DFT results

Crystal; Symmetry; Theory; Magnetization M [μB per atom]
K₂Zn₂SbP; Pmm2, No. 25; r2SCAN; 0.00